compound; space group; case; functional; result
Pd₂GeO₆; C2/m; T = 300 K; r2SCAN+rVV10; "lattice component of thermal conductivity (κl) 71 W m⁻¹ K⁻¹; isotope-pure lattice thermal conductivity (LTC) 75 W m⁻¹ K⁻¹; lattice thermal conductivity κL for 100 nm grains 32 W m⁻¹ K⁻¹; lattice thermal diffusivity 27 mm²/s; ρc_v 2.59 MJ/(m³ K); anharmonic phonon linewidth as a percentage of phonon frequency (weighted by heat capacity) 0.60"
Rb₃IO₅; Cmcm; conduction-band electrons; r2SCAN + spin-orbit coupling; "thermoelectric power at 600 K and a carrier density of 1e+18 cm⁻³ -520 μV/K; thermoelectric power at 600 K and a carrier density of 1e+19 cm⁻³ -323 μV/K; thermoelectric power at 600 K and a carrier density of 1e+20 cm⁻³ -145 μV/K; thermoelectric power at 600 K and a carrier density of 1e+21 cm⁻³ -35 μV/K"